First-principles data

Crystal & Symmetry & Case & Functional & Remark & Result \\
\hline
reaction Ru(C6H6)(chd)* → Ru(cyclo[CH2CHCHCHCHCH])(C6H6)* + H* on Al-terminated RuAl(100) & - & chd: 1,3-cyclohexadiene & rev-vdW-DF2 & this method puts whole depositions too far uphill & reaction energy relative to isolated adsorbed species, without coadsorbate interactions -1.12 eV \\
gas-phase reaction ZnCl(NH2) → ZnCl + NH2 & - & - & a collision-limit estimate on r2SCAN-D4//PBE0-D3(BJ) & not checked against measurements & log10(k∞,max/s⁻¹) at 200 °C -18.6; log10(k∞,max/s⁻¹) at 300 °C -12.3; log10(k∞,max/s⁻¹) at 400 °C -7.9 \\
CF₃C(O)CC(O)CF₂O* dissociation to CF₃C(O)CC(O)CFO* + F* at the (111) surface of copper & - & - & harmonic transition-state theory on r2SCAN+rVV10//rev-vdW-DF2 & the same calculation in rev-vdW-DF2 missed its lab check on barriers & log10 of the forward rate constant in s⁻¹ at 200 °C 10.5; log10 of the forward rate constant in s⁻¹ at 300 °C 10.9; log10 of the forward rate constant in s⁻¹ at 400 °C 11.2; log10 of the reverse reaction rate per site in s⁻¹ at unit coverages and 300 °C 5.5 \\
amorphous Al₂O₃ with 7.2 OH/nm² & - & reaction O-H* + Ru(EtCp)2 → O-Ru(EtCp)* + EtCpH (Ru(EtCp)2 = bis(ethylcyclopentadienyl)ruthenium) at a full inhibitor layer of ethanol (bound by EtOH + OH* → C2H5O* + H2O; 5.4 per nm²), cell footprint 1.11 nm² & ωB97M-V//r2SCAN+rVV10 & not checked against measurements; one patch of a glass that a learned potential made; the slab has a lower form & overall reaction energy, separated reactants to separated products 2.66 eV \\
RuSi & Pm-3m & B trapped at a vacancy of Ru, B next to 2 Si and 4 Ru, host Si displaced off the lattice sites & r2SCAN meta-GGA & rough, from a coarse k-mesh & Ω_rel 4.4 Å^3 \\
amorphous SiO₂ with 4.1 OH/nm² & - & tricarbonyl(cycloheptatriene)molybdenum adsorbed on a full inhibitor layer of (dimethylamino)trimethylsilane (bound by SiMe3(NMe2) + H* → SiC3H9* + C2H7N; 2.8 per nm²), cell footprint 1.45 nm² & transition-state theory on ωB97M-V//r2SCAN+rVV10 & not checked against measurements; one patch of a glass that a learned potential made; the slab has a lower form; with estimated vibrations & log10(k_des/s⁻¹) for molecular desorption at 150 °C 11.0; log10(k_des/s⁻¹) for molecular desorption at 250 °C 12.3 \\
the reactant complex of the gas-phase protolysis RhCl(CO)2 + HCOOH → Rh(HCOO)(CO)2 + HCl & - & singlet & PW6B95-D3(BJ)//ωB97X-D3(BJ) & not checked against measurements & H − H(separated reactants) at 298 K -127.5 kJ mol⁻¹ \\
Si(100)-(2×1):H with one H per dimer atom & - & reaction Si-H* + Ru(PhEt)(Et-chd) → Si-Ru(Et-chd)(PhEt·H)* (Ru(PhEt)(Et-chd) = (1-ethyl-1,4-cyclohexadiene)(ethylbenzene)ruthenium), cell footprint 1.18 nm² & r2SCAN+rVV10 & not checked against measurements; the path runs on past a lower product & ΔEr for forming the adsorbed products from the non-interacting reactants 0.16 eV \\
SnNiSc & Pnma, orthorhombic & structure optimized with r2SCAN, axes chosen so that c > a > b & r2SCAN + Boltzmann transport with a constant mean free path & this method missed its lab check; so anisotropic that a polycrystal's value can lie far from the mean & apparent Hall density at T = 295 K based on the magnitude of the average RH 1.79 ×10²² cm⁻³; Hall mobility per nm of mean free path at 295 K 1.96 cm² V⁻¹ s⁻¹ \\
surface reaction CH₂CCC_ads → CH₂C_ads + C2_ads over Ru(101̄5) & - & - & harmonic transition-state theory on optB88-vdW//rev-vdW-DF2 & the same calculation in rev-vdW-DF2 missed its lab check on barriers & log10 of the forward rate constant in s⁻¹ at 200 °C 3.0; log10 of the forward rate constant in s⁻¹ at 300 °C 4.8; log10 of the forward rate constant in s⁻¹ at 400 °C 6.0; log10 of the reverse reaction rate per site in s⁻¹ at unit coverages and 300 °C -2.6 \\
a-InGaO (In:Ga = 1:1) & - & O atom (bonded to 1 In and 2 Ga at 1.81 to 2.24 Å), defect-free quenched configuration #2 & r2SCAN with semicore states & such values missed their lab check; a learned potential made the glass & ¹⁷O NMR quadrupolar coupling parameter C_Q 4.98 MHz \\
amorphous phase of In-Ga-Zn-O with 2:1:2 cation stoichiometry & - & In atom (neighbours O at 2.10, 2.12, 2.20, 2.21, 2.24 and 2.35 Å; nearest metal In at 3.14 Å; 2.74 Å from the defect) at interstitial H (charge +1; as a hydroxyl; nearest metals In at 2.5 Å, Ga at 2.7 Å, In at 2.7 Å, In at 2.9 Å and Ga at 2.9 Å) & r2SCAN meta-GGA & not checked against measurements; a learned potential made the glass; without the cell's charged background, about 0.2 eV higher per unit of positive charge; with the core hole its sign may differ & initial-state In 1s core-level binding energy shift relative to the In average in the defect-free film 0.17 eV; change in the atom's initial-state In 1s binding energy on introducing the defect 0.34 eV \\